- Al6GaP4As3 (Imm2), germanium substituting for phosphorus (site 2 of 2), 1 in 8: GGA-PBEsol substitution energy 2.2 eV
- lithium barium arsenide (LiBaAs) (P-6m2), yttrium substituting for barium, 1 in 8: HSE (remark: doubtful: it includes the strain energy of another functional's geometry) substitution energy 0.7 eV
- intermetallic La2ScIr4Ga3 (C222), barium substituting for lanthanum, 1 in 6: r2SCAN+SOC substitution energy 1.4 eV
- intermetallic Mg3Y4Ir (P4/mmm), scandium substituting for yttrium (14-fold site), 1 in 16: r²SCAN substitution energy 0.1 eV